1. TiB2 (P6/mmm), Cd on B's site: RPBE on r2SCAN geometries (remark: not checked against measurements; may not be converged with the cell's size) solution energy of Cd relative to bulk Cd and bulk B 8.24 eV
2. alpha-Al2O3, La atom occupying an Al lattice site next to a Ca atom occupying an Al lattice site, charge 0, spin 1/2, about C1 symmetry, nucleus: Al with 6 O at 1.86 to 1.99 Å, 1.86 Å from the atom with the most spin: DD-PBE0 on HSE06 geometries (remark: the isotropic part lacks core polarization) isotropic component of the aluminum-27 hyperfine interaction -12.4 MHz, b(²⁷Al) = (A_∥ − A_iso)/2 0.70 MHz
3. anatase (TiO2), Co atom occupying a Ti lattice site, charge 0, spin 1/2, about C2v symmetry, nucleus: O with 1 Co at 1.77 Å and 2 Ti at 2.00 Å, 1.77 Å from the atom with the most spin: r2SCAN on HSE06 geometries (remark: a lower, rearranged state exists; in a test radical the isotropic part was over 25% off the all-electron value) a_iso(¹⁷O) -21.8 MHz, anisotropic ¹⁷O hyperfine coupling constant b (A∥ = a + 2b) -31.0 MHz
4. Ru(EtCp)2 adsorbed on fluorinated bixbyite Y2O3(111), with 3.1 bridging F per nm², 0.52 intact molecules per nm²: HSE06-D3//r2SCAN+rVV10 (remark: not checked against measurements) energy of adsorption, negative when adsorption is favorable -1.58 eV
5. monoclinic ZrO2 (P21/c), Cl on O's site next to La on Zr's site, charge +1, spin 1/2, on the O site with 3 Zr at a mean 2.09 Å, about C1 symmetry, nucleus: O with 3 Zr at 2.03 to 2.18 Å, 2.65 Å from the atom with the most spin: r2SCAN on HSE06 geometries (remark: this charge is never the stable one) ¹⁷O nuclear quadrupole coupling e²Qq/h -0.91 MHz, net unpaired spin inside the atomic Voronoi polyhedron 0.056 electrons
6. cubic Si (Fd-3m, no. 227), substitutional Be on the Si site at the Lomer dislocation core, Burgers vector 1/2⟨110⟩, line along ⟨110⟩, glide plane (001), core structure: 5/7 ring, one defect per 15.4 Å of line: r²SCAN (remark: this method missed its lab check; the crystal between the cell's cores is strongly sheared) E_b to the dislocation (E_b > 0 attractive), E_F − E_VBM = 0.21 eV 0.70 eV, E_b to the dislocation (E_b > 0 attractive), E_F − E_VBM = 0.54 eV 0.62 eV
7. Sn substituting for Cu at the Σ5 (310)[001] symmetric tilt grain boundary in θ-CuAl2, 1.1 solute atoms per nm²: RPBE (remark: not checked against measurements; may include another fault beside the boundary) lowest segregation energy relative to the same kind of site in bulk CuAl2 (negative if bound) -0.25 eV
8. clean Rh(111) surface, band of the in-plane vibration of H bonded to three Rh (the higher in wavenumber of 2 such; one mode per cell) at the reacting site after the step N2H4 → NHNH2* + H* (N2H4 dissociates at a bond to H), slab model with a cell area of 1.0 nm²: rev-vdW-DF2 (remark: not checked against measurements; the product may have lower forms) surface-normal component of the infrared intensity per cell 0.0 km/mol
9. Al3Zr (I4/mmm), off-center H on Al's site, the 4d Al site, D023 structure: RPBE (remark: not checked against measurements) E_f − E_f,min for H sites, Al-rich limit bounded by zero native defect formation energy 2.02 eV, E_f − E_f,min for H sites, Zr-rich limit bounded by zero native defect formation energy 1.12 eV, defect formation energy relative to the lowest-energy H site, with chemical potentials halfway between their extremes 1.53 eV
10. gaseous Ni(C2H4)(CO)3, name: tricarbonyl(ethylene)nickel: binary-encounter-Bethe (BEB) theory on G0W0 levels//ωB97X-D3(BJ) (remark: not checked against measurements) total electron impact ionisation cross-section at 8 eV 0.00568 Å², total electron impact ionisation cross-section at 10 eV 0.442 Å², total electron impact ionisation cross-section at 12 eV 1.03 Å², total electron impact ionisation cross-section at 15 eV 2.06 Å², total electron impact ionisation cross-section at 20 eV 5.16 Å², total electron impact ionisation cross-section at 30 eV 10.7 Å²
11. bare Ni(111) surface, ordered monolayer of the phosphonic acid C11H23O3P (R-PO(OH)2 → RPO3H* + ½ H2, R = undec-10-enyl), grafting density 3.21 molecules/nm², 1 per simulation cell: rev-vdW-DF2 (remark: this kind of calculation missed its lab check; such changes were mostly too negative) work-function modification Δϕ due to the coating -0.80 eV
12. 4H-SiC (P63mc), Be on Si's site next to Be on Si's site, in its lowest form at each charge: HSEsol (remark: not checked against measurements) Ω_rel at q = 0 -0.8 Å^3, dE_f/dε for biaxial strain in the (001) plane, tension positive, q = 0 105 meV/%, dE_f/dε for uniaxial stress ∥ [100] (ε > 0 in tension, q = 0, min. over orientations) 11 meV/%, highest slope of formation energy vs. tensile strain among defect orientations, uniaxial stress along [100], charge 0 70 meV/%
13. β-Si3N4(0001) with NH2 and NH coverages of 6.0 and 6.0 nm⁻², band of the symmetric N-H stretch of weakly hydrogen-bonded NH2 bonded to Si (2 modes per cell) at the reacting site after the step N-H* + HfI4 → N-HfI3* + HI, slab model with a cell area of 1.5 nm²: PBEsol (remark: the product may have lower forms) bond length averaged over the stretching bonds 1.027 Å
14. the reaction MoCp2Cl2* → Mo(cyclo[CCHCHCHCH])CpCl2* + H* on Mo(110) precovered with 3.4 C2H5 per nm², 1.75 nm² cell: optB88-vdW//rev-vdW-DF2 (remark: the same calculation in rev-vdW-DF2 missed its lab check on clean surfaces' barriers; an adsorbed state may be short-lived; it may split as it lands; further bonds break past the saddle) barrier height from the adsorbed reactant to the transition state 0.00 eV
15. reaction of adsorbed Al(CH3) with adsorbed H to give adsorbed Al and adsorbed CH4 on the Al/Ru-terminated (110) surface of RuAl: r2SCAN+rVV10//rev-vdW-DF2 (remark: the same calculation in rev-vdW-DF2 missed its lab check; the slab's lower magnetic state isn't used) E_TS − E_IS, with the reactants adsorbed separately as the initial state 1.89 eV
16. SiO2 on 4H-SiC(1-100), Si atom (bonded to 3 O at 1.63 to 1.64 Å; 1.5 Å from the defect's centre; 4.1 Å into the amorphous SiO2 from the interface) at an O vacancy (charge 0; 4.6 Å into the amorphous SiO2 from the interface) in a stack: r2SCAN ΔSCF on HSE06 geometries (remark: atoms' shifts narrowly missed their lab check; one small model of the interface; the frozen core made Si's shifts 12% too large in test molecules; includes this model's interface dipole) ΔE_B(Si 2p) relative to the mean E_B inside the 4H-SiC without the defect 1.89 eV